MnCoAl [#107]
functional: r²SCAN
misfit strain for the best symmetry-preserving match to Si(001): 9.2 %
minimum coincidence cell area A$_{min}$ on Si(001) (misfit ≤ 2%): 74 Å²
misfit strain for the best simple symmetry-preserving match to Si(001): 9.2 %
ε$_{misfit}$ on Si(001) (best simple lattice match): 9.2 %

Ag$_2$GaAlTe$_4$ [#82]
functional: r²SCAN
misfit strain for the best symmetry-preserving match to Si(001): 14.6 %
misfit strain for the best simple symmetry-preserving match to Si(001): 14.59 %
ε$_{misfit}$ on Si(001) (best simple lattice match): 14.6 %